DFT results

- Sc2Ni2Sn in Immm: DFT-r2SCAN D(E) averaged from about 0.2 eV below to about 0.2 eV above EF 0.612 states/eV per atom
- tetragonal InNiSn in P4/nmm: DFT-r2SCAN D(E) averaged from about 0.2 eV below to about 0.2 eV above EF 0.345 states/eV per atom, Drude ħω_p (rms average over x, y and z) 5.441 eV, basal-plane Drude plasma energy ħω_p 5.921 eV, c-axis unscreened plasma energy 4.323 eV, ρ0λ averaged over transport directions 14.06 10⁻¹⁶ Ω m², basal-plane ρλ 12.14 10⁻¹⁶ Ω m²
- rock salt zirconium monocarbide in Fm-3m, biaxial ε∥ = -1.5%, (110) plane: WC D(E) averaged from about 0.2 eV below to about 0.2 eV above EF 0.153 states/eV per atom, average band velocity magnitude at EF 5.407 10⁵ m/s
- orthorhombic V6MoRh in Cmmm: optPBE-vdW D(E) averaged from about 0.2 eV below to about 0.2 eV above EF 0.868 states/eV per atom
- rhombohedral PbSi3CGe3 in R3m: r2SCAN-L D(E) averaged from about 0.2 eV below to about 0.2 eV above EF 0.044 states/eV per atom
- Hf2CS MAX phase: OFR2 D(E) averaged from about 0.2 eV below to about 0.2 eV above EF 0.189 states/eV per atom
- NbSi in P213: DFT-PBEsol D(E) averaged from about 0.2 eV below to about 0.2 eV above EF 0.527 states/eV per atom, E − E(Cmcm) 106.8 meV/atom
- BaLaHf2O6 in P4/mmm: DFT-PBEsol D(E) averaged from about 0.2 eV below to about 0.2 eV above EF 0.420 states/eV per atom, Hill-averaged shear modulus GH 53.92 GPa, Young's modulus (Voigt–Reuss–Hill average) 146.7 GPa, C11 331.9 GPa, C12 97.33 GPa, C13 91.42 GPa